Computed values

Crystal; Symmetry; Case; Theory; Remark; Mean electron effective mass [m_e]
Ba3Sc4O9; R-3; -; r2SCAN; doubtful; 2.01
SrAlGaSe4; Ama2; -; MS2; -; 0.45
GeZr2O6; Cm; -; TASK; -; 0.83
LaAlCN2O2; P3m1; -; r2SCAN; -; 1.32
CsAuS3; C2/c, #15; -; LDA; doubtful; 0.95
AuCu2VSe4; P-42m; -; mBEEF; -; 1.53
VWO5; P4/n, #85; -; HISS; doubtful; 1.12
Li6BiSb; P4/mmm; 1 + 1 superlattice; r2SCAN; -; 0.34
ordered Mg0.8Cd0.2Se; R3m, #160; -; PBEsol; -; 0.16
Li2TeO3 (lithium tellurite); P321, #150; -; r2SCAN; -; 1.32
NaAg2ScCl6; R-3, #148; -; PBEsol+SOC; doubtful; 2.07
ordered NaInSe1.5Te0.5; C2, #5; -; r2SCAN; -; 0.24
KLiSO4 (lithium potassium sulfate); F-43m, #216; -; rMGGAC; -; 0.67
ordered In0.4Al0.6P0.2As0.8; I-4m2, #119; -; PBEsol; -; 0.08
Li2YAlSe2S2; C2, #5; -; r2SCAN; -; 0.84
SrGa2Se2Te2; Cccm; -; vdW-DF3-opt1; -; 0.31